Computed values

At the HSE06+BSE level, rock-salt aluminum nitride (under uniaxial strain of +1.6% in the [111] direction) shows a 589 nm refractive index with excitonic contributions included of 2.373. Experiment gives unstrained AlN (wurtzite, P63mc) a refractive index of 2.1 (at 555 nm, 300 K).

At the HSE06+BSE level, BaCdCO3F2 (P6_3/m) (with the lattice vectors of BaZnCO3F2) shows a 589 nm refractive index with excitonic contributions included of 1.802.

At the HSE06+BSE level, ilmenite-type magnesium metagermanate (R-3) (under uniaxial strain of -3% in the [0001] direction) shows a 589 nm refractive index with excitonic contributions included of 1.908. As measured, unstrained MgGeO3 (phase not stated) has a refractive index of 1.759 (at 589 nm, greatest principal value).

At the HSE06+BSE level, ordered Ga0.25Al0.75N (C2/m) (-3% (001) biaxial strain, out-of-plane dimension fixed) shows a 589 nm refractive index with excitonic contributions included of 2.364.

At the HSE06+BSE level, ScInAlN3 (P3m1) shows a 589 nm refractive index with excitonic contributions included of 2.842.

At the HSE06+BSE level, AlB3N4 (P-43m) (+1.5% uniaxial strain along [111]) shows a 589 nm refractive index with excitonic contributions included of 2.151.

According to G0W0+BSE, ZnHfN2 (P3m1) has a 589 nm refractive index with excitonic contributions included of 2.906.

According to HSE06+BSE, AlBN2 (P3m1) (shear strain of +6.75% between the [11-20] and [1-100] directions) has a 589 nm refractive index with excitonic contributions included of 2.298.

According to HSE06+BSE, ordered Sr2Si0.5Ge0.5O4 (F222) (shear strain of +0.75% between the [100] and [001] directions) has a 589 nm refractive index with excitonic contributions included of 1.804.

At the HSE06+BSE level, MgAl2GeN4 (I-42m) ((100) in-plane biaxial strain of +1.5%) shows a 589 nm refractive index with excitonic contributions included of 2.298.

At the HSE06+BSE level, ZnSiN2 (zinc silicon nitride) (I-42d) ((001) in-plane biaxial strain of +1.2%) shows a 589 nm refractive index with excitonic contributions included of 2.325. When ZnSiN2 (Pna21) is measured, the refractive index is 2.205 (film, at 676.4 nm, along c, TE max guided mode, assumed to be n_z).

According to HSE06+BSE, SrSiN2 (I-42d) (with the lattice vectors of SrGeN2) has a 589 nm refractive index with excitonic contributions included of 2.406.

At the HSE06+BSE level, Sr2BiNbO6 (R-3) (with the lattice vectors of Ba2BiNbO6) shows a 589 nm refractive index with excitonic contributions included of 2.561.

According to HSE06+BSE, c-boron nitride (shear strain of +1.5% between the [110] and [001] directions) has a 589 nm refractive index with excitonic contributions included of 2.249. Measurements on unstrained BN (cubic, F-43m) find a refractive index of 2.11 (at 500 nm, 298 K).

According to HSE06+BSE, Hf3SnO8 (I-42m) has a 589 nm refractive index with excitonic contributions included of 2.198.

At the HSE06+BSE level, Ca3MgO4 (Cmmm) (+1.6% [001] uniaxial strain, lateral dimensions fixed) shows a 589 nm refractive index with excitonic contributions included of 2.014.

At the G0W0+BSE level, HfSnO4 (I41/amd) shows a 589 nm refractive index with excitonic contributions included of 2.088.

According to HSE06+BSE, LiMg2GaS4 (I-42m) has a 589 nm refractive index with excitonic contributions included of 2.248.

According to HSE06+BSE, gamma-silicon nitride (Fd-3m) (shear strain of +3.6% between the [001] and [110] directions) has a 589 nm refractive index with excitonic contributions included of 2.333. In experiments on unstrained Si3N4 (phase not stated), the refractive index is 2 (at 500 nm).

According to G0W0+BSE, Ba3SSe2 (Immm) has a 589 nm refractive index with excitonic contributions included of 2.352.

According to HSE06+BSE, AlSbO4 (aluminum antimonate) (Cmmm) has a 589 nm refractive index with excitonic contributions included of 1.961.

According to HSE06+BSE, Mg2SiO4 (magnesium orthosilicate) (P-3m1) (+2.4% [1-100] uniaxial strain, lateral dimensions fixed) has a 589 nm refractive index with excitonic contributions included of 1.753. Measurements on unstrained Mg2SiO4 (forsterite) find a refractive index of 1.67 (at 589 nm, single value for birefringent crystal).

At the G0W0+BSE level, wurtzite GaN (P63mc) shows a 589 nm refractive index with excitonic contributions included of 2.401. Experimentally, it has a refractive index of 2.3 (wurtzite, infrared).

At the HSE06+BSE level, Ca4ZnO5 (I4) (shear strain of +5.4% between the [001] and [110] directions) shows a 589 nm refractive index with excitonic contributions included of 2.050.